Simulation summary

Calculations on trigonal Nb₅MoN₆ (P-31m) with HSE12 (remark: doubtful: it includes the strain energy of another functional's geometry) yield a mixing energy relative to MoN and NbN in the P63/mmc structure of -11.47 meV atom⁻¹.

With DFT-LDA, we obtain for hexagonal NbMo₂N₃ (P6₃22) (remark: doubtful: it includes the strain energy of another functional's geometry) a mixing energy relative to MoN and NbN in the P63/mmc structure of -10.04 meV atom⁻¹.